DFT results

Q: What does r2SCAN give for YCoSi3 [Cmmm]?
A: The small-sphere absorption in water over the 400–700 nm range is 12 μm²/μm³ and the small-sphere absorption in water over the 700–1350 nm range is 8.1 μm²/μm³.

Task: estimate the r2SCAN result for Fr4Cu3F10 [C2/m].
Answer: valence band edge splitting ΔEv between spin channels 0.76 eV and width of the fully spin-polarized energy window above the CBM 2.90 eV

Q: What does r2SCAN give for Ag3SbS4 [I-42m]?
A: The avg. Bader vol. (Ag) is 22.5 Å^3, the avg. Bader vol. (Sb) is 19.8 Å^3 and the avg. Bader vol. (S) is 26.7 Å^3.

Q: What does HSE06 give for NbPdTe5 [Pnma]?
A: The calculated bandgap energy is 0.00 eV.

Task: estimate the r2SCAN result for SrCa2LaCu [P4/mmm].
Answer: electronic DOS at the Fermi energy 1.15 per eV per atom

Q: What does r2SCAN give for CoAuSn2 [P-3m1]?
A: The V/N is 19.4 Å^3/atom.

Task: estimate the r2SCAN result for YCu2Ga3 [C2/m].
Answer: E_form -0.44 eV per atom

Q: What does r2SCAN give for Y4C [P-3m1]?
A: The resistivity–mean free path product along the worst axis is 366 ×10⁻¹⁶ Ω m² and the degree of transport spin polarisation is 16 %.

Q: What does r2SCAN give for Mn2CuAl [P4mm]?
A: The net magnetization is 0.12 μB per atom.

Task: estimate the r2SCAN result for ordered Mg2.5Zn0.5Pd2 [P4/mmm].
Answer: electronic DOS at the Fermi energy 0.31 per eV per atom

Task: estimate the r2SCAN result for Tb3Ni7B2 [P63/mmc].
Answer: lightness (L*) 79, CIELAB a* (+ red, − green) 3, color parameter b* 1 and chroma C* 3

Q: What does HSE06 give for Nb5S8 [P312]?
A: The calculated bandgap energy is 0.00 eV.

Task: estimate the HSE06 result for K3ScTe3 [C2/m].
Answer: calculated direct gap Eg^dir 2.59 eV, calculated band gap in the presence of spin-orbit coupling 2.49 eV and calculated spin-orbit-corrected direct band-gap energy 2.51 eV

Task: estimate the r2SCAN result for BaCaAu2Ga2 [P-3m1].
Answer: modulus of the calcium nuclear quadrupole coupling e²Qq/h 0.798 MHz, max. NQR freq. (Ca) 0.171 MHz, electric field gradient (EFG) Vzz at gallium nuclei 10.6 ×10²¹ V/m², ηQ(Ga) 0.00, modulus of the gallium nuclear quadrupole coupling e²Qq/h 43.7 MHz and max. NQR freq. (Ga) 21.8 MHz

Task: estimate the r2SCAN result for Zr2CoNi [P21/m].
Answer: Zr–Co nearest-neighbor distance 2.63 Å and Zr–Ni nearest-neighbor distance 2.66 Å

Q: What does r2SCAN give for Sc3Ni2Ru [P4/mmm]?
A: The small-sphere absorption in water over the 400–700 nm range is 18 μm²/μm³ and the small-sphere absorption in water over the 700–1350 nm range is 7.2 μm²/μm³.